α-cristobalite SiO₂ (101) with silanol number α_OH = 4.9 nm⁻² (single silanols), C atom (in C3H7Cl2Si; bonded to 2 H, C and Si) of the adsorbed product of the step O-H* + Si(nPr)Cl3 → O-Si(nPr)Cl2* + HCl, coverage = 0.61/nm2; r2SCAN ΔSCF on r2SCAN+rVV10 geometries (remark: its lab check passed, but had no case like this; the product may have lower forms); core-level C 1s binding energy (from the vacuum level of the adsorbate-free surface, calibrated to one measured line) 290.18 eV
Si(111), with one H on each top Si atom, C atom (in C9H24HfN3; bonded to 3 H and C; one of 3 alike) of the adsorbed product of the step Si-H* + Hf(NEtMe)4 → Si-Hf(NEtMe)3* + HNEtMe, coverage 0.87 per nm²; PBEsol ΔSCF on r2SCAN+rVV10 geometries (remark: its lab check passed, but had no case like this; the product may have lower forms); core-level C 1s binding energy (from the vacuum level of the adsorbate-free surface, calibrated to one measured line) 289.80 eV
Ru(0001) slab with an ordered (2×2) overlayer of O adatoms in threefold hcp positions (¼ monolayer), C atom (in C6H18HfN3; bonded to 3 H and N; one of 6 alike) of the adsorbed product of the step Hf(NMe2)4 → Hf(NMe2)3* + NMe2*, coverage = 0.99/nm2; RPBE ΔSCF on r2SCAN+rVV10 geometries (remark: its lab check passed, but had no case like this; the product may have lower forms); core-level C 1s binding energy (from the Fermi level, calibrated to one measured line) 285.21 eV
pristine monoclinic HfO₂(001), C atom (bonded to H, N and C; one of 2 alike) of intact adsorbed pyridine, coverage = 0.95/nm2; r2SCAN ΔSCF on r2SCAN+rVV10 geometries (remark: its lab check passed, but had no case like this; the surface is metastable, as it has a lower form; a bond of the surface opens); core-level C 1s binding energy (from the vacuum level of the adsorbate-free surface, calibrated to one measured line) 291.77 eV
a-Al₂O₃ functionalized with OH at 7.2 groups/nm², C atom (in C2F3O2; bonded to 2 O and C) of reacted CF3COOH (split into C2F3O2 (on Al) and H (on O)), coverage = 0.90/nm2; PBEsol ΔSCF on r2SCAN+rVV10 geometries (remark: its lab check passed, but had no case like this; one small patch, and a learned potential made the glass; the surface is metastable, as it has a lower form; other products may be lower; less sure, as electrons probably drifted into a level that the hole pulls down); core-level C 1s binding energy (from the vacuum level of the adsorbate-free surface, calibrated to one measured line) 294.34 eV
Mo(110)-(2×1) with 0.5 ML of O in threefold hollow sites, C atom (bonded to 3 H and O) of intact adsorbed MeOH, coverage = 0.89/nm2; RPBE ΔSCF on r2SCAN+rVV10 geometries; core-level C 1s binding energy (from the Fermi level, calibrated to one measured line) 286.70 eV
Ir(111)-(2×2) with 0.25 ML of O in fcc sites, C atom (bonded to 2 F, and to Ir of the surface) of intact adsorbed CF2, coverage = 0.98/nm2; RPBE ΔSCF on r2SCAN+rVV10 geometries (remark: its lab check passed, but had no case like this; at best metastable, as a reacted form is lower); core-level C 1s binding energy (from the Fermi level, calibrated to one measured line) 287.51 eV
bare (100) face of TiN, C atom (bonded to 3 H and Al) of intact adsorbed AlMe3, coverage = 0.86/nm2; RPBE ΔSCF on r2SCAN+rVV10 geometries (remark: its lab check passed, but had no case like this; the hole is probably overscreened in this small cell); core-level C 1s binding energy (from the Fermi level, calibrated to one measured line) 284.34 eV